{"formula": "antiperovskite Sc3SnC", "experiment": "a = 4.516 Å (cubic antiperovskite)", "xc": "DFT-PBEsol", "density [g/cm³]": 4.890, "mean distance to the nearest neighbour [Å]": 2.428, "lattice constant a [Å]": 4.484, "mean distance from the Sn site to its 12 nearest neighbours [Å]": 3.171}